Computed values

Calculations on neutral V_As (next to 4 In) in In5Ga3As8 [#156] (supercell of 32 atoms) with GGA-PBEsol (remark: doubtful) yield a total magnetization of the cell of 0.300 μB and a maximum spin magnetic moment on a single atom of 0.021 μB.
With r²SCAN, we obtain for a neutral Fe vacancy in FeIr6Pt [P4/mmm] (32-atom cell) (remark: doubtful) a total magnetization of the cell of 8.461 μB.
With HSE, we obtain for neutral V_O (next to 1 Co and 2 Mn) in a sheet of Mn2CoO6 (supercell of 27 atoms) (remark: not the ground state) a total magnetization of the cell of 21 μB and a maximum spin magnetic moment on a single atom of 2.792 μB.
Calculations on a neutral O vacancy in FeOBr [P2/c] (24-atom cell) with SOGGA (remark: doubtful) yield a total magnetization of the cell of 0.298 μB and a maximum spin magnetic moment on a single atom of 3.646 μB.
With r2SCAN+D4, we obtain for Al_Cd in cesium tetraiodocadmate [#11] (1/4 substitution) a total magnetization of the cell of 1 μB and a maximum spin magnetic moment on a single atom of 0.339 μB.
Calculations on As_Si in magnesium orthosilicate [#164] (1/6 substitution) with r²SCAN yield a total magnetization of the cell of 1 μB and a maximum spin magnetic moment on a single atom of 0.294 μB.
With GGA-PBEsol, we obtain for N_O (site 4 of 4) in Sc2TaNbO8 [#5] (1/32 substitution) a total magnetization of the cell of 1 μB.
With r²SCAN, we obtain for S_O in GeCu2O4 [#15] (1/16 substitution) a total magnetization of the cell of 0.000 μB and a maximum spin magnetic moment on a single atom of 0.680 μB.
With HISS, we obtain for V substituting for Ti in Ti2OF5 [Imm2] (1 in 8) a total magnetization of the cell of 5 μB.
Calculations on Si_Ge in nickel germanate [#141] (1/4 substitution) with r²SCAN yield a total magnetization of the cell of 16 μB and a maximum spin magnetic moment on a single atom of 1.660 μB.
Calculations on vanadium substituting for Ti in a sheet of Hf2TiSe6 (1/4 substitution) with r²SCAN (remark: doubtful: the moment doesn't fit the electron count, so bands are partly filled on this k-mesh) yield a total magnetization of the cell of 1.295 μB and a maximum spin magnetic moment on a single atom of 1.499 μB.
With GGA-PBEsol, we obtain for S_Br in a sheet of CdMn2Br6 (1/24 substitution) a total magnetization of the cell of 39 μB and a maximum spin magnetic moment on a single atom of 4.477 μB.
With GGA-PBEsol, we obtain for P_O (site 2 of 3) in magnesium oxide [#72] (1/24 substitution) a total magnetization of the cell of 1 μB and a maximum spin magnetic moment on a single atom of 0.395 μB.
Calculations on neutral Hf_Ti in HfWTi2O8 [#5] (supercell of 36 atoms) with HSE yield a total magnetization of the cell of 6 μB.
Calculations on Pd_Mg in dimagnesium carbide [#225] (dopant: Pd, 3.85%) with GGA-PBEsol (remark: doubtful: the moment doesn't fit the electron count, so bands are partly filled on this k-mesh) yield a total magnetization of the cell of 1.331 μB and a maximum spin magnetic moment on a single atom of 0.233 μB.
Calculations on Ag_Mo (site 1 of 2) in beta-magnesium molybdate (1/4 substitution) with r²SCAN yield a total magnetization of the cell of 3 μB and a maximum spin magnetic moment on a single atom of 0.802 μB.
Calculations on Ni_Pd in Pt5Pd3 [#166] (1/12 substitution) with r²SCAN (remark: doubtful) yield a total magnetization of the cell of 9.76 μB.
With GGA-PBEsol, we obtain for neutral Vac_O (1-fold site) in SrGeV2O8 [#147] (supercell of 36 atoms) a total magnetization of the cell of 2 μB and a maximum spin magnetic moment on a single atom of 0.960 μB.
With GGA-PBEsol, we obtain for neutral Cu_i in Lu2GeSiO7 [#8] (supercell of 33 atoms) a total magnetization of the cell of 1 μB and a maximum spin magnetic moment on a single atom of 0.129 μB.
With MS1, we obtain for neutral V_P in LaPSe [#62] (supercell of 24 atoms) a total magnetization of the cell of 0.999 μB and a maximum spin magnetic moment on a single atom of 0.117 μB.
Calculations on Co substituting for Ga in zinc-blende GaP [F-43m] (1 in 27) with r2SCAN+rVV10 yield a total magnetization of the cell of 2 μB and a maximum spin magnetic moment on a single atom of 1.835 μB.
Calculations on Ba_Cs in CsHF [#12] (1/8 substitution) with r²SCAN yield a total magnetization of the cell of 1 μB and a maximum spin magnetic moment on a single atom of 0.010 μB.
Calculations on Zn substituting for Nb in rhombohedral KNbO3 [R3m] (1 in 7) with GGA-PBEsol yield a total magnetization of the cell of 1 μB and a maximum spin magnetic moment on a single atom of 0.060 μB.
With GGA-PBEsol, we obtain for Se_Cu in copper(I) tetracyanoborate [#215] (1/4 substitution) a total magnetization of the cell of 1 μB and a maximum spin magnetic moment on a single atom of 0.277 μB.
With DFT-LDA, we obtain for a neutral P vacancy (next to 4 S) in LaTl2P2S7 [C2/m] (24-atom cell) (remark: doubtful) a total magnetization of the cell of 0.333 μB and a maximum spin magnetic moment on a single atom of 0.141 μB.
With DFT-LDA, we obtain for Ag_Zn (site 1 of 3) in Mg2Zn5O7 [#12] (1/15 substitution) a total magnetization of the cell of 0.999 μB and a maximum spin magnetic moment on a single atom of 0.348 μB.
Calculations on neutral V_As (site 2 of 3) in Ga2Al4As3Sb3 [#6] (supercell of 24 atoms) with AM05 (remark: doubtful) yield a total magnetization of the cell of 0.126 μB and a maximum spin magnetic moment on a single atom of 0.008 μB.
With r²SCAN, we obtain for In_Hf in RaSrHfSnO6 [#216] (1/4 substitution) (remark: doubtful) a total magnetization of the cell of 0.324 μB and a maximum spin magnetic moment on a single atom of 0.027 μB.
Calculations on neutral V_La in La3MnGaS7 [#173] (supercell of 24 atoms) with MGGAC (remark: not the ground state) yield a total magnetization of the cell of 6.996 μB and a maximum spin magnetic moment on a single atom of 3.860 μB.
With r²SCAN, we obtain for Se_Al in zinc blende aluminum phosphide (1/27 substitution) (remark: doubtful) a total magnetization of the cell of 0.250 μB and a maximum spin magnetic moment on a single atom of 0.045 μB.
With r²SCAN, we obtain for H substituting for O in BaB2PbO6 [R-3] (1 in 24) a total magnetization of the cell of 1 μB and a maximum spin magnetic moment on a single atom of 0.168 μB.
Calculations on Cu_Co in tetragonal Ba2CoSi2O7 (1/4 substitution) with LDA+U yield a total magnetization of the cell of 10 μB and a maximum spin magnetic moment on a single atom of 2.711 μB.